Simulation summary

With ωB97M-V//r2SCAN+rVV10, we obtain for adsorbed WCl5 on unpassivated Si(100) with a p(2×2) buckled-dimer reconstruction (coverage 0.85 per nm², reacted: split into WCl3 (on Si) and 2 × Cl (on Si), 2 W-Cl bonds opened) (remark: the same calculation in r2SCAN+rVV10 missed its lab check; other products may be lower) a reactive adsorption energy relative to the gas-phase molecule (negative = exothermic) of -5.00 eV. Calculations on ClF3 on the (101) surface of α-cristobalite SiO2 carrying 4.9 Si–CH3 groups per nm² (coverage 0.61 per nm², reacted: split into FCl (unbound), CH3F (with CH3 from the surface, unbound) and F (on Si), 2 Cl-F bonds opened) with rev-vdW-DF2//r2SCAN+rVV10 (remark: not checked against measurements; other products may be lower) yield a reactive adsorption energy relative to the gas-phase molecule (negative = exothermic) of -4.54 eV.